Simulation summary

crystal & space group & case & method & lowest zone-center optical phonon frequency (negative if imaginary) [cm^-1] \\
\hline
Ti3AlN4 (titanium aluminum nitride) & C2/m & - & MACE-MPA-0 (machine-learned potential) & 156.5 \\
OsGe (osmium germanide) & P213 & +1.6% biaxial strain in the (111) plane, other dimensions held & PBEsol & 93.28 \\